1. SiO$_2$ (P4$_1$2$_1$2), α-cristobalite structure, tension along [110] under uniaxial stress: r2SCAN (remark: past the first instability in r2SCAN) strain energy (at 14.7% tensile strain) 60.6 meV/atom
2. RuSi (Pm$\bar{3}$m), [110] compression with full transverse and shear relaxation: r2SCAN (remark: run without spin, though a magnetic state lies lower at the highest stress) strain energy (at 0.8% compressive strain) 0.6 meV/atom, strain energy (at 2% compressive strain) 4.1 meV/atom, strain energy (at 4% compressive strain) 18.5 meV/atom, strain energy (at 6% compressive strain) 45.5 meV/atom, strain energy (at 8% compressive strain) 86.8 meV/atom
3. KTaO$_3$ (Pm$\bar{3}$m), cubic perovskite, uniaxial tensile stress along [110], all other stress components zero: r2SCAN (remark: run without spin, though a magnetic state lies lower at the highest stress; past the first instability in r2SCAN) strain energy (at 1% tensile strain) 1.2 meV/atom, strain energy (at 2.5% tensile strain) 7.3 meV/atom, strain energy (at 5% tensile strain) 28.7 meV/atom, strain energy (at 7.5% tensile strain) 63.1 meV/atom, strain energy (at 10% tensile strain) 109.6 meV/atom, strain energy (at 12.5% tensile strain) 167.3 meV/atom
4. SiC (F$\bar{4}$3m), one-dimensional strain normal to (111), laterally clamped: r2SCAN strain energy (at 1.2% tensile strain) 2.6 meV/atom, strain energy (at 3% tensile strain) 15.8 meV/atom, strain energy (at 6% tensile strain) 60.0 meV/atom, strain energy (at 9% tensile strain) 126.8 meV/atom, strain energy (at 12% tensile strain) 209.6 meV/atom, strain energy (at 15% tensile strain) 300.7 meV/atom
5. PtSi (Pnma), isostructural with MnP, axes chosen so that b < a < c, pulled parallel to [010], only the axial stress nonzero: r2SCAN (remark: in r2SCAN the structure is unstable, or nearly so, even before it's strained) strain energy (at 1% tensile strain) 0.8 meV/atom, strain energy (at 2.5% tensile strain) 5.0 meV/atom, strain energy (at 5% tensile strain) 19.7 meV/atom, strain energy (at 7.5% tensile strain) 43.5 meV/atom, strain energy (at 10% tensile strain) 75.5 meV/atom, strain energy (at 12.5% tensile strain) 113.7 meV/atom
6. InP (F$\bar{4}$3m), ordered N-for-P substitution (1 per 8 P sites), charge-neutral In$_8$P$_7$N cell with F$\bar{4}$3m symmetry, sheared on the (111) plane in the [11$\bar{2}$] direction, remaining stresses relaxed to zero: r2SCAN strain energy (at 1.4% shear strain) 0.4 meV/atom, strain energy (at 3.5% shear strain) 2.4 meV/atom, strain energy (at 7% shear strain) 9.2 meV/atom, strain energy (at 10.5% shear strain) 20.0 meV/atom, strain energy (at 14% shear strain) 34.0 meV/atom, strain energy (at 17.5% shear strain) 50.8 meV/atom
7. Ru (P63/mmc), ordered alloy with Mo on 1 of 16 Ru sites, neutral Ru15Mo cell of symmetry P-6m2, in tension along [0001], other stresses relaxed: r2SCAN strain energy (at 1% tensile strain) 2.4 meV/atom, strain energy (at 2.5% tensile strain) 14.7 meV/atom, strain energy (at 5% tensile strain) 56.1 meV/atom, strain energy (at 7.5% tensile strain) 119.6 meV/atom, strain energy (at 8.8% tensile strain) 158.3 meV/atom, strain energy (at 10% tensile strain) 200.8 meV/atom
8. Ge (Fd$\bar{3}$m), ordered P-for-Ge substitution (1 per 16 Ge sites), charge-neutral Ge$_{15}$P cell with R3m symmetry, under [111] uniaxial tensile stress, remaining stresses zero: r2SCAN strain energy (at 1% tensile strain) 0.7 meV/atom, strain energy (at 2.5% tensile strain) 4.5 meV/atom, strain energy (at 5% tensile strain) 18.2 meV/atom, strain energy (at 7.5% tensile strain) 40.4 meV/atom, strain energy (at 10% tensile strain) 69.9 meV/atom, strain energy (at 12.5% tensile strain) 105.6 meV/atom
9. Al3Sc (Pm-3m), L12 structure, in shear on (110) along [001], other stresses relaxed: r2SCAN strain energy (at 21% shear strain) 175.9 meV/atom
10. ZrC (Fm-3m), in tension along [100], other stresses relaxed: r2SCAN strain energy (at 1% tensile strain) 1.7 meV/atom, strain energy (at 2.5% tensile strain) 10.0 meV/atom, strain energy (at 5% tensile strain) 36.4 meV/atom, strain energy (at 7.5% tensile strain) 74.9 meV/atom
11. ZnS (F$\bar{4}$3m), under uniaxial tension along [100], all other stress components relaxed: r2SCAN strain energy (at 15% tensile strain) 93.2 meV/atom, strain energy (at 17.5% tensile strain) 128.1 meV/atom, strain energy (at 20% tensile strain) 168.7 meV/atom, strain energy (at 22.5% tensile strain) 214.7 meV/atom, strain energy (at 25% tensile strain) 266.1 meV/atom, strain energy (at 27.5% tensile strain) 322.7 meV/atom
12. V (Im$\bar{3}$m), under uniaxial tension along [111], all other stress components relaxed: r2SCAN strain energy (at 1% tensile strain) 0.3 meV/atom, strain energy (at 2.5% tensile strain) 1.5 meV/atom, strain energy (at 5% tensile strain) 6.9 meV/atom, strain energy (at 5.6% tensile strain) 8.8 meV/atom, strain energy (at 6.2% tensile strain) 10.6 meV/atom, strain energy (at 6.9% tensile strain) 12.4 meV/atom
13. BAs (F-43m), in compression along [100], other stresses relaxed: r2SCAN strain energy (at 0.8% compressive strain) 0.7 meV/atom, strain energy (at 2% compressive strain) 4.5 meV/atom, strain energy (at 4% compressive strain) 18.0 meV/atom, strain energy (at 6% compressive strain) 40.5 meV/atom, strain energy (at 8% compressive strain) 71.7 meV/atom, strain energy (at 10% compressive strain) 110.9 meV/atom
14. CdTe (F$\bar{4}$3m), one-dimensional strain normal to (110), laterally clamped: r2SCAN strain energy (at 1.2% tensile strain) 1.0 meV/atom, strain energy (at 3% tensile strain) 6.0 meV/atom, strain energy (at 6% tensile strain) 23.0 meV/atom, strain energy (at 9% tensile strain) 49.5 meV/atom, strain energy (at 12% tensile strain) 83.5 meV/atom, strain energy (at 15% tensile strain) 123.0 meV/atom
15. Pd (Fm$\bar{3}$m), under uniaxial tension along [100], all other stress components relaxed: r2SCAN (remark: a lower, probably false magnetic state was set aside; past the first instability in r2SCAN) strain energy (at 22.5% tensile strain) 194.0 meV/atom, strain energy (at 25% tensile strain) 238.5 meV/atom, strain energy (at 27.5% tensile strain) 284.9 meV/atom, strain energy (at 30% tensile strain) 332.9 meV/atom, strain energy (at 32.5% tensile strain) 381.7 meV/atom, strain energy (at 35% tensile strain) 430.9 meV/atom
16. AlN (P6$_3$mc), ordered Y-for-Al substitution (1 per 4 Al sites), wurtzite, charge-neutral Al$_3$YN$_4$ supercell, space group P3m1, Y occupying entire (0001) planes, uniaxial tension along [0001], other stress components relaxed: r2SCAN (remark: the cell distorts with no load, and only one orientation of that was followed; a plane has slipped, so the cell is no longer wurtzite) strain energy (at 13.8% tensile strain) 208.5 meV/atom, strain energy (at 15% tensile strain) 236.5 meV/atom, strain energy (at 16.2% tensile strain) 266.4 meV/atom
17. Co (P6$_3$/mmc), shear plane (11$\bar{2}$0), shear direction [0001], remaining stresses zero: PBEsol (remark: past the first instability in PBEsol) strain energy (at 12.2% shear strain) 48.9 meV/atom, strain energy (at 14% shear strain) 61.5 meV/atom, strain energy (at 15.5% shear strain) 72.7 meV/atom, strain energy (at 17.5% shear strain) 87.6 meV/atom, strain energy (at 21% shear strain) 109.8 meV/atom
18. SnO$_2$ (P4$_2$/mnm), rutile-type structure, uniaxial tension along [100], other stresses relaxed: r2SCAN strain energy (at 15% tensile strain) 104.5 meV/atom, strain energy (at 17.5% tensile strain) 139.5 meV/atom, strain energy (at 20% tensile strain) 177.7 meV/atom, strain energy (at 22.5% tensile strain) 218.5 meV/atom
19. Y2O3 (Ia-3), bixbyite-type structure, in tension along [110], other stresses relaxed: r2SCAN strain energy (at 15% tensile strain) 143.2 meV/atom, strain energy (at 17.5% tensile strain) 183.2 meV/atom, strain energy (at 20% tensile strain) 222.4 meV/atom
20. HfB$_2$ (P6/mmm), AlB$_2$-type, uniaxial tension along [0001], other stress components relaxed: r2SCAN strain energy (at 15% tensile strain) 230.1 meV/atom, strain energy (at 17.5% tensile strain) 299.4 meV/atom, strain energy (at 20% tensile strain) 373.7 meV/atom, strain energy (at 22.5% tensile strain) 451.9 meV/atom, strain energy (at 25% tensile strain) 533.4 meV/atom, strain energy (at 27.5% tensile strain) 617.2 meV/atom